Crystal, Symmetry, Method, Remark, Formation energy [eV atom⁻¹]
Hf5Ru4Co, #123, PET-OMat-S (machine-learned potential), -, -0.71
YSc2Pd4In, #166, HSE06, doubtful: it includes the strain energy of another functional's geometry, -1.00
lithium superoxide (LiO2), #61, SCAN, doubtful: it includes the strain energy of another functional's geometry, -1.02
indium niobate (InNbO4), #15, vdW-DF2, doubtful: it includes the strain energy of another functional's geometry, -2.43
PdAsS, #198, PBEsol, -, -0.43
ordered RhCoHgAl0.75Ga0.25, #215, SOGGA, doubtful: it includes the strain energy of another functional's geometry, -0.12
CaZnSbH, #166, TM, doubtful: it includes the strain energy of another functional's geometry, -0.51
ordered Sn0.8Ge0.2S0.8Se1.2, #8, r2SCAN+D3(BJ), -, -0.44
Zr2NbAu, #123, SCAN+rVV10, doubtful: it includes the strain energy of another functional's geometry, -0.41
Au9Sn, #12, PET-OMat-S (machine-learned potential), -, -0.03
BaZn2Bi2, I4/mmm, SevenNet-l3i5 (machine-learned potential), -, -0.40
Al4NPAs2, #121, PBEsol, -, -0.59
ThSe2Cl2, #12, rVV10, -, -1.73
Mg3CrN4, #31, r2SCAN, -, -0.88
Y2Se2Te, Immm, PET-OMat-S (machine-learned potential), -, -1.75
Bi5SbTe8S, #8, r2SCAN+D3(BJ), -, -0.25